Computed values

Compound & Space group & Case & Theory & Remark & Result & experiment \\
\hline
FeVTe3 & P21/m & - & r²SCAN+rVV10, by a search for non-collinear orders & - & net moment with spins free to turn 0.00 μB per formula unit & - \\
CaMgTe2 & R-3m & - & derived from diffusion Monte Carlo on cohesion (with LDA's fixed nodes) and from the RPA on formation and cohesion (on r²SCAN's orbitals) & - & shortfall of the RPA's cohesive energy 0.25 eV per atom & - \\
CsPt2S3 & R-3m & - & r²SCAN & - & energy to give off solid S 0.94 eV per S atom; mass that the first step gives off as S 2.6 % & - \\
C18H14O2N4 & C2/c & - & r²SCAN+D4 & - & density 1.45 g/cm³; energy above competing phases 211 meV/atom & - \\
Ba2Ca2Sb2O & I4/mmm & - & AFQMC on cohesion (with the RPA's size correction) & - & cohesive energy by AFQMC 4.09 eV per atom; share of the cohesive energy that comes from correlation 38 % & - \\
Co2B & I4/mcm & - & r²SCAN+DMFT at 600 K with a fixed double counting, paramagnetic & - & paramagnet's gap by DMFT 0.0 eV & band gap 0 eV (a metal, no gap) \\
NH4CaCl3 & Pmc21 & - & diffusion Monte Carlo on cohesion (with LDA's fixed nodes, against r²SCAN) & - & correction by diffusion Monte Carlo to the cohesive energy 0.02 eV per atom & - \\
Cs3Ag3Sb2 & R-3m & - & r²SCAN+rVV10 & - & shear modulus 7.8 GPa; Young's modulus 20.6 GPa & - \\
La3BiO6 & P21/m & - & r²SCAN & - & density 7.39 g/cm³; cohesive energy 6.18 eV/atom & - \\
Ho3Fe4Ge4 & Immm & double counting: fixed, kelvin: 600 & r²SCAN+DMFT at 600 K with a fixed double counting & 4f levels left out & magnetic ions' share of the states at the poorer edge of the gap by DMFT, taken as 0 if there is no gap or a wide band sets it 0.00 % & - \\
Cs6OCl4 & R-3c & - & r²SCAN, from the elastic constants & - & longitudinal sound speed of a polycrystal 2.50 km/s; shear sound speed of a polycrystal 1.42 km/s; Debye temperature from the elastic constants 138 K & - \\
RaBiO2Br & Cmcm & - & the RPA on formation and cohesion (on r²SCAN's orbitals) & - & cohesive energy by the RPA 4.10 eV per atom; formation energy by the RPA -2.102 eV per atom & - \\
Ag6VF12 & P-1 & - & r²SCANh & - & volume 15 Å³/atom & - \\
hexagonal Mn3Ge & - & (20-21) surface plane & r²SCAN & - & surface energy 1.3 J/m2 & - \\
Co5Al6 & Immm & - & r²SCAN & - & formation energy -0.5 eV/atom & - \\
La2Ge2Si & C2/m & - & r²SCAN & - & volume 25 Å³/atom & - \\